Calculated properties

NO(ads) on (CH3)3CN-precovered Mo(110) with a (CH3)3CN areal density of 2.9 × 10^14 cm⁻² (lateral cell area: 1.75 nm²) was studied in optB88-vdW//rev-vdW-DF2 (remark: the same calculation in rev-vdW-DF2 missed its lab check on clean surfaces; the clean surface's cell may differ in width), where its change in adsorbate binding energy from the clean surface (positive = weakened, negative = strengthened) equals 0.03 eV.

Within RPBE//rev-vdW-DF2, SiH3SiH2 adsorbate on delta-Ni2Si(100) indexed with b < a < c, Ni termination, precovered with CO at 5.7 nm⁻² (lateral cell area: 1.05 nm²) (remark: the same calculation in rev-vdW-DF2 missed its lab check on clean surfaces; the layer rearranges into a higher form than its reference, and a lower one may exist; a bond is so stretched that an adsorbate may be little more than its pieces) is found to have a change in adsorbate binding energy from the clean surface (positive = weakened, negative = strengthened) of 1.58 eV.

Ru(Me-amd)2(CO)2 adsorbed on Ru(10-15) precovered with 23.6 B per nm² (1.69 nm² cell, Me-amd: N,N'-dimethylacetamidinate) was studied in rev-vdW-DF2 (remark: this method missed its lab check on clean surfaces; an adsorbed state may be short-lived; the search may have missed a lower arrangement of the layer; the clean surface was searched harder than the layer; it binds differently on the clean surface), where its change in adsorbate binding energy from the clean surface (positive = weakened, negative = strengthened) equals 2.15 eV.

Within optB88-vdW//rev-vdW-DF2, N2H4 adsorbed on Ir(211) precovered with 1.6 hfac per nm² (1.82 nm² cell, hfac: hexafluoroacetylacetonate) (remark: the same calculation in rev-vdW-DF2 missed its lab check on clean surfaces; the clean surface's cell may differ in width) is found to have a change in adsorbate binding energy from the clean surface (positive = weakened, negative = strengthened) of -0.67 eV.